First-principles data

Task: estimate the a device simulation on DFT inputs result for AlN (Pbam) (wavelength: 193, thickness: 2000, diameter: 80, bias: 5, gap: HSE06, bands: semilocal, hole mobility: 30, shift: 0.49) (remark: with an input set by hand).
Answer: mobility μp of holes in the photodiode material 30.0 cm² V⁻¹ s⁻¹

Task: estimate the Boltzmann transport with scattering in proportion to the density of states (r2SCAN's bands fitted to HSE06's, with spin-orbit coupling) result for AlCdSbTe (R3m) (temperature: 600, bands: hse06, doping: 19).
Answer: n-type Seebeck coefficient S (10¹⁹ cm⁻³, 600 K, DOS-proportional scattering) -72 μV K⁻¹ and Seebeck coefficient α at nh = 10¹⁹ cm⁻³ and T = 600 K with relaxation time τ ∝ 1/DOS 202 μV K⁻¹

Q: What does Boltzmann equation in the hybrid HSE06 give for B₆Be₄O₁₂S (I-43m) (temperature: 300)?
A: The mean frequency-normalised phonon linewidth at 300 K from HSE06 Boltzmann transport is 0.24 %.

Task: estimate the r2SCAN+rVV10 result for NbPo₃ (Cmcm).
Answer: magnetic moment per atom 0.00 μ_B/atom